First-principles data

a single Fe adatom on Pd(111)
functional: PBEsol
distance to the nearest Pd atom (at its lowest site): 2.34 Å
height above the clean surface's outermost atom (at its lowest site): 1.66 Å
Bader charge (at its lowest site): 0.61 e
magnitude of its Hirshfeld spin moment (at its lowest site): 3.59 μB
energy in the hcp hollow less that in the fcc hollow: -0.048 eV